Calculated properties

crystal & symmetry & case & functional & result & experimental value \\
\hline
tetragonal MoMn$_2$K$_2$N$_4$ & P4$_2$/nnm, no. 134 & - & r2SCAN & magnetic moment 0.00 μB/atom & - \\
BaCaBe4N4 & P4/mcc & - & HSE06 & calculated energy band gap 2.81 eV & - \\
ErOsSi & Cmcm & - & r2SCAN & ρ$_{calc}$ 12.04 g/cm3; D(E$_F$) 0.636 per eV per atom & - \\
orthorhombic Hf$_2$PtO$_6$ & Pnnm, no. 58 & - & r2SCAN & cell volume per atom 14.2 A^3/atom & - \\
Cs5Na3Br8 & Pmmm & gap: G0W0, wavelength: 589, thickness: 500 & r²SCAN+rVV10 & calculated Kane energy parameter of the lowest vertical band-to-band transition 0.49 eV & - \\
tetragonal ScYLi$_2$O$_4$ & I$\bar{4}$m2, no. 119 & - & r²SCANh & calculated energy band gap 5.63 eV & - \\
tetragonal GaZnBS$_4$ & I$\bar{4}$, no. 82 & - & HSEsol & magnetic moment 0.00 μB/atom & - \\
tetragonal Mn$_2$CrSr$_2$As$_2$O$_2$ & I4/mmm, no. 139 & - & r2SCAN & magnetic moment 0.00 μB/atom & - \\
tetragonal AuNaS$_2$ & P4/mbm, no. 127 & element: Na & r²SCAN, harmonic & min. optical phonon freq. at Γ (DFT-r2SCAN, neg. if imag.) -32 cm⁻¹; max. phonon frequency at q = 0 (r2SCAN, without NAC) 335 cm⁻¹; lowest cell-doubling phonon frequency (r2SCAN, negative if imaginary) -21 cm⁻¹; largest imaginary phonon frequency (r2SCAN, given as negative, 0 if none) -32 cm⁻¹; highest phonon frequency calculated with r2SCAN 352 cm⁻¹ & - \\
Li2GeO3 & C2/m & - & r2SCAN & ρ$_{calc}$ 4.45 g/cm3; formation energy with respect to competing phases -42 meV/atom; atomization energy per atom 4.73 eV per atom & Li2GeO3 (Cmc21): density = 3.5 g/cm³ (single crystal, 293 K, ultrasonic velocity) \\
La2Rh9B6 & P6/mmm & - & PBE & heat of formation -0.65 eV per atom & - \\
triclinic Al$_2$Tl$_2$Li$_3$F$_{11}$ & P1, no. 1 & - & r2SCAN & ρ$_{calc}$ 4.89 g/cm3; formation energy with respect to competing phases 67 meV/atom; atomization energy per atom 4.60 eV per atom & - \\
monoclinic PdNa$_4$Se$_2$S & C2/m, no. 12 & - & optB86b-vdW & ρ$_{calc}$ 3.67 g/cm3 & - \\
monoclinic Rh$_8$Cs$_3$Te$_8$ & C2/m, no. 12 & - & PBE & magnetic moment 0.00 μB/atom & - \\
rhombohedral SnBi$_2$Se$_4$ & R$\bar{3}$m, no. 166 & - & rev-vdW-DF2 & magnetic moment 0.00 μB/atom & - \\
monoclinic VFeCoO$_4$ & Cm, no. 8 & - & r2SCAN & ρ$_{calc}$ 5.23 g/cm3; formation energy with respect to competing phases 16 meV/atom; atomization energy per atom 5.53 eV per atom & - \\